Computed values

Compound  Space group  Case  Method  Calculated band gap [eV]  expt.
monoclinic Ba₄Se₃SI₄  C2  -  DFT-r2SCAN  1.02  -
trigonal Sb₄Se₄BrCl₃  P3m1  -3.6% uniaxial strain along [1-100]  r2SCAN0  2.30  -
rhombohedral MgZn₃S₂Se₂  R3m  -  DFT-HSE06  2.65  -
AlN  Fm-3m  +2.4% biaxial strain in the (001) plane  DFT-r2SCAN  4.94  unstrained AlN (phase not stated): band gap 6.2 eV (extrapolated to 0 K, Varshni fit)